First-principles data

NiSn₃P₄ in I4̄2m, at 4 GPa by PBEsol → calculated band gap 0.00 eV
ordered Ga₀.₂₅Al₀.₇₅As in Cm by HSE06@PBE → calculated direct gap Eg,dir 2.138 eV [experiment: Ga0.25Al0.75As (alloy, F-43m): smallest direct gap 2.42 eV (300 K, Schottky barrier photoresponse)]